Calculated properties

aqueous cleavage of the Ge-O bond of Ge(GeH3)3-OH (a cluster model of germanium) by F⁻, 3 additional explicit water molecules, 1 M etchant, associative mechanism | ωB97M-V/SMD//B3LYP-D4 (remark: this method missed its lab check) | electronic energy of the product complex relative to the isolated reactants: 12.5 kJ/mol
SiH2(GeH3)–GeH3 + H2O (aqueous Si–Ge cleavage, SiGe cluster model), +6 explicit H2O, pure H2O, associative | ωB97M-V/SMD//B3LYP-D4 (remark: this method missed its lab check) | electronic energy of the product complex relative to the isolated reactants: -66.9 kJ/mol